## Nb2WMo4 (space group R3m)
DFT-HSE06 results
N(E) within ~0.2 eV of EF: 0.372 states/eV per atom

## Si5Sn (space group P3m1)
PET-OMAD-S (machine-learned potential) results
frequency of the lowest Γ-point optical mode (negative values denote imaginary frequencies): 57.84 cm-1

## Ba3In2O6 (space group I4/mmm), -1% uniaxial strain along [110]
DFT-PBEsol results
frequency of the lowest Γ-point optical mode (negative values denote imaginary frequencies): 54.85 cm-1
average ε∞: 4.757
polarization-averaged long-wavelength refractive index: 2.181

## Hf2ZrCo3Ni3Ga3 (space group Imm2)
DFT-PBEsol results
average distance from Zr to its 8 nearest neighbors: 2.601 angstrom

## LaPdIn3 (space group I4mm)
DFT-PBEsol results
mean atomic volume: 24 A^3/atom

## Mg3Hf2ZrIr3In3 (space group Imm2)
DFT (LDA) results
remark: doubtful
electron effective mass: 0.99 m₀

## MgCu4P2 (space group P42/mnm), -2.4% biaxial strain in the (001) plane, other dimensions held
SevenNet-0 (machine-learned potential) results
frequency of the lowest Γ-point optical mode (negative values denote imaginary frequencies): 85.05 cm-1

## La10MgCd (space group I4/mmm)
DFT-r2SCAN results
heat of formation: -0.1 eV per atom